a-InZnO (In:Zn = 5:1), O atom (bonded to 3 In and 1 Zn; 3.97 Å from the defect) at an O vacancy holding one H (charge +1; as H on metal; the missing O was bonded to 4 In; nearest metals In at 2.1 Å, In at 2.2 Å, In at 2.2 Å, In at 2.4 Å and In at 3.8 Å) by r2SCAN meta-GGA (remark: not checked against measurements; a learned potential made the glass; includes a lasting rearrangement of the glass; without the cell's charged background, about 0.2 eV higher per unit of positive charge; with the core hole its sign may differ) → initial-state ΔBE(O 1s) vs. the O mean in the defect-free film 0.21 eV, O 1s binding energy shift without final-state effects, relative to the same atom in the absence of the defect 0.09 eV